Calculated properties

formula; symmetry; functional; remark; energy of mixing from Ta5NbC6 and Cr5NbC6 in the Pmmm structure [meV/atom]
ordered Ta₀.₅Nb₀.₅Cr₂C₃; Pmmm; PET-OMat-S (machine-learned potential); doubtful: the cell and its end members may not have kept one structure; 39.75